Calculated properties

When amorphous Si58La37Ti5 oxide is calculated with a learned potential, the mass density is 3.964 g/cc, the number density is 67.82 atoms/nm³ and the average cation coordination is 5.242.

We ran r2SCAN+rVV10 on non-crystalline Al0.58Si0.28Ca0.14O1.57 (remark: a learned potential made the glass) and found that its mass density is 2.820 g/cc, its E is 99.2 GPa, its average cation CN is 4.55, its average nearest-neighbor bond length is 1.873 Å and its formation energy per atom is -3.16 eV per atom.

When amorphous Ti55La45 oxide is calculated with r2SCAN+rVV10 (remark: a learned potential made the glass), the mass density is 5.186 g/cc, the E is 99.3 GPa, the average cation CN is 6.40, the average nearest-neighbor bond length is 2.236 Å and the formation energy per atom is -3.58 eV per atom.

We ran r2SCAN+rVV10 on non-crystalline In0.65Zn0.27Ga0.08Ox (remark: a learned potential made the glass) and found that its mass density is 6.507 g/cc, its E is 105 GPa, its average cation CN is 5.18, its average nearest-neighbor bond length is 2.106 Å and its formation energy per atom is -1.74 eV per atom.

We ran r2SCAN+rVV10 on amorphous Si38B34Al28 oxide (remark: a learned potential made the glass) and found that its mass density is 2.188 g/cc, its E is 54.5 GPa, its average cation CN is 3.72, its average nearest-neighbor bond length is 1.596 Å and its formation energy per atom is -2.84 eV per atom.

When non-crystalline In0.46Zn0.37Sn0.17Ox is calculated with r2SCAN+rVV10 (remark: a learned potential made the glass), the mass density is 6.448 g/cc, the E is 108 GPa, the average cation CN is 5.16, the average nearest-neighbor bond length is 2.090 Å and the formation energy per atom is -1.71 eV per atom.

When non-crystalline hafnium silicon aluminum oxynitride (Si/(Hf+Si+Al) = 0.31, Al/(Hf+Si+Al) = 0.29, N/(N+O) = 0.21) is calculated with r2SCAN+rVV10 (remark: a learned potential made the glass), the mass density is 5.921 g/cc, the E is 146 GPa, the average cation CN is 4.96, the average nearest-neighbor bond length is 1.933 Å and the formation energy per atom is -2.88 eV per atom.

We ran r²SCAN on a-Fe0.46Co0.21Si0.14B0.19 (remark: a learned potential made the glass) and found that its mass density is 7.077 g/cc, its average CN is 11.9, its average nearest-neighbor bond length is 2.444 Å and its formation energy per atom is -0.0725 eV per atom.

When amorphous Zr64Hf36 oxynitride with 34% N is calculated with r2SCAN+rVV10 (remark: a learned potential made the glass), the mass density is 7.120 g/cc, the E is 149 GPa, the average cation CN is 6.09, the average nearest-neighbor bond length is 2.144 Å and the formation energy per atom is -2.95 eV per atom.

We ran r2SCAN+rVV10 on non-crystalline Si0.58Mg0.29Y0.13O1.65 (remark: a learned potential made the glass) and found that its mass density is 3.043 g/cc, its E is 87.9 GPa, its average cation CN is 4.58, its average nearest-neighbor bond length is 1.879 Å and its formation energy per atom is -3.10 eV per atom.

When non-crystalline Ge0.29Te0.07S0.64 is calculated with r2SCAN+rVV10 (remark: a learned potential made the glass), the mass density is 2.912 g/cc, the E is 15.5 GPa, the average CN is 2.58, the average nearest-neighbor bond length is 2.258 Å and the formation energy per atom is -0.235 eV per atom.

We ran r2SCAN+rVV10 on amorphous Si55Y40B5 oxynitride with 43% N (remark: a learned potential made the glass) and found that its mass density is 3.845 g/cc, its E is 115 GPa, its average cation CN is 4.84, its average nearest-neighbor bond length is 2.027 Å and its formation energy per atom is -2.45 eV per atom.